Calculated properties

[GGA-PBE] cubic perovskite YAlO3: formation energy = -3.21 eV per atom; vs observed: YAlO3 (perovskite, Pnma): formation enthalpy = -1813.4 kJ/mol (298 K)